Computed values

amorphous InGaZnO4 with a low mass density of 5.24 g cm⁻³, Ga atom (bonded to 4 O at 1.83 to 1.89 Å), quenched structure 2, no defects by r²SCAN with semicore states (remark: such values missed their lab check; a learned potential made the glass) => quadrupole coupling C_Q of ⁷¹Ga 12.9 MHz
hydroxyl-covered (0001) face of alpha-Al2O3 with 15.3 bridged OH groups/nm², band of the bend of OH bonded to two Al (the 3rd highest in wavenumber of 3 such; one mode per cell) at the reacting site after the step O-H* + SiMe3(NMe2) → O-SiMe3* + HNMe2, cell area 1.4 nm² by r²SCAN+rVV10 (remark: not checked against measurements; the product may have lower forms; less sure, as it couples to atoms that were held) => infrared intensity (per cell, field normal to the surface) 25 km/mol
(110) SrTiO3/LaAlO3 perovskite SL, 2 and 2 cation planes in turn, stress-free, space group P2/m, pseudocubic axes a ≤ b, single domain at 0 K and fixed strain by DFT (PBEsol) (remark: the same calculation in r2SCAN+rVV10 missed its lab check; omits the quantum motion that keeps real SrTiO3 non-polar) => mean static permittivity 53.1, static permittivity normal to the layers 51.6, static permittivity along a 46.8, static permittivity along b 46.7, static permittivity along c 65.8
gas-phase reaction Sn(Me-amd)2 + H2O → Sn(OH)(Me-amd) + HMe-amd, Me-amd: N,N'-dimethylacetamidinato by ωB97M(2)//PBE0-D3(BJ) (remark: not checked against measurements; the saddle lies below the separated products; the reactants first form a complex; the barrier from the reactants' complex may be much higher) => activation enthalpy at 298 K (one step, from separated reactants) -18.6 kJ/mol
aqueous half-reaction [VF(H2O)5]²⁺ + e⁻ ⇌ [VF(H2O)5]⁺ by r²SCAN-D4/SMD//B3LYP-D4 with 12 explicit outer waters (remark: the method's mean absolute error on like measurements is 0.30 V) => standard reduction potential vs SHE -0.48 V
the gas-phase dissociative electron attachment e⁻ + MgCl(OMe) → MgCl⁻ + OCH3 by r²SCAN-D4//ωB97X-D3(BJ) (remark: not checked against measurements) => thermochemical threshold energy at 0 K 2.37 eV
CH3CH(CH3)CH3 adsorbed on the Mo/N-terminated (001) surface of β-Mo2N by rev-vdW-DF2 => shortest bond from adsorbate H to surface Mo 2.16 Å, longest C-C bond length within the adsorbate 1.53 Å
vanadium trialuminide(103) surface (space group No. 139), outer planes as cut: Al/Al/Al/V at depths of 0.0/0.6/1.1/1.7 Å, axes: 3.8 × 3.8 × 8.3 Å by r²SCAN+rVV10//rev-vdW-DF2 (remark: not checked against measurements) => work function 3.91 eV
gas-phase reaction AsH2(NH2) → AsH2 + NH2 by a collision-limit estimate on PBE0-D3(BJ) (remark: not checked against measurements) => log10 of an upper bound on the high-pressure rate constant in s⁻¹ (200 °C) -11.3, log10 of an upper bound on the high-pressure rate constant in s⁻¹ (300 °C) -6.3, log10 of an upper bound on the high-pressure rate constant in s⁻¹ (400 °C) -2.8
amorphous SiO2, one Cl2 molecule, at one cell's bottleneck, in a ring of 9 Si and 9 O atoms, centred 2.13 Å from the nearest atom of the undisturbed glass, closest contact Cl to O 2.70 Å by rev-vdW-DF2 on r²SCAN+rVV10 geometries (remark: not checked against measurements; a learned potential made the glass) => barrier to permeation (highest point of the easiest path through the glass, relative to the free gas) 1.56 eV, barrier to diffusion (highest point of the easiest path through the glass, relative to the lowest site) 2.12 eV
clean (110) surface of molybdenum, reaction MoO2Cl2 → MoO2Cl2* (between the inhibitors) at a full inhibitor layer of butanal (bound by butanal → C4H7O* + ½ H2; 5.9 per nm²), 1.54 nm² slab cell, gas phase at 10 Pa by transition-state theory on rev-vdW-DF2//r²SCAN+rVV10 (remark: not checked against measurements; from a constrained structure, not a true saddle; other bonds change too; the top may be a constrained point on the way into the layer; with estimated vibrations) => log10 of the reverse rate constant in s⁻¹ (400 °C) -1.0
wurtzite ZnO with 33.3% Mg on the cation sublattice, (0001)-oriented film at +1% biaxial strain, single Zn32Mg16O48 special quasirandom structure by r²SCAN+rVV10 => mean Born effective charge of Zn (perpendicular to c) 2.03 e, mean Born effective charge of Zn (along c) 2.06 e, mean Born effective charge of Mg (perpendicular to c) 1.89 e, mean Born effective charge of Mg (along c) 1.98 e, mean Born effective charge of O (perpendicular to c) -1.98 e, mean Born effective charge of O (along c) -2.03 e